Computed values

compound & symmetry & case & functional & result \\
\hline
MgTl2SiTe3Se & Cm & - & HSE06 hybrid DFT & K0 18 GPa \\
ZrCuGe & Pnma & hafnium incorporated on the zirconium sublattice, on 1 of 8 sublattice sites & r2SCAN meta-GGA & lattice constant a 6.550 Å; unit-cell parameter b 3.989 Å; c lattice constant 7.377 Å; average bond length at the dopant site (16 nearest neighbors) 3.061 Å; volume change per atom -0.321 % \\
Ta₃V₃RhNi & R3 & - & RPA@r²SCAN & formation energy from the elements -0.20 eV atom⁻¹ \\
ordered MgS₀.₅Se₀.₅ & Pmmn & (010) surface plane, film thickness 10.6 Å & HSE06 hybrid DFT & ionisation energy 5.65 eV \\
LaN₂ & Fm3̄m & (110) surface plane, film thickness 8.1 Å & r2SCAN meta-GGA & average nearest-neighbor distance ⟨dNN⟩ 1.938 Å; slab thickness between the outermost nuclei 5.974 Å \\
thiospinel Lu₂FeS₄ & - & gold incorporated on the iron sublattice, on 1 of 4 sublattice sites & TM & electronic density of states near the Fermi level (within about 0.4 eV) 0.300 states/eV per atom; DOS spin polarization near EF -74.65 %; net magnetic moment of the simulation cell (spin only) 12.99 μB; maximum spin magnetic moment on a single atom 3.451 μB \\
RbVBr₃ & - & (10-10) film, ≈13 Å thick, Rb → Na substitution at the outermost Rb sites & DFT (PBEsol) & E_vac − E_CBM 3.04 eV \\
WCr2 & - & (10-10) film, about 8 Å thick, with Fe for the outermost Cr & DFT (PBEsol) & net magnetization 0.21 μ_B/atom \\
CsHgBiF₆ & P312 & (112̄0) surface plane, film thickness 12.5 Å & r2SCAN meta-GGA & E_vac − E_CBM 2.88 eV \\
ordered In₀.₂₅Al₀.₇₅P & R3m & - & r2SCAN meta-GGA & lattice constant a 3.945 Å; c lattice constant 38.75 Å \\
NaAg₂Cl₃ & I4/mmm & (110) surface plane, film thickness 11.0 Å & HSE06 hybrid DFT & average nearest-neighbor distance ⟨dNN⟩ 2.766 Å; slab thickness between the outermost nuclei 8.553 Å; smallest interatomic separation 2.740 Å \\
Mg2ZnO3 & I4/mmm & H substituting for O (next to 2 Mg and 4 Zn), 1 in 15 & DFT (PBEsol) & calculated largest gap near EF 3.137 eV; calculated energy of the lowest unoccupied state relative to the highest occupied state 0.000 eV \\